formula & symmetry & system & functional & remark & top optical phonon [cm⁻¹] \\
\hline
Pt$_2$HfS$_4$Se$_2$ & #164 & - & rev-vdW-DF2 & without LO-TO splitting & 329 \\
Zr2N2Te & P63/mmc & at 10 GPa & HSE06 & without LO-TO splitting & 656 \\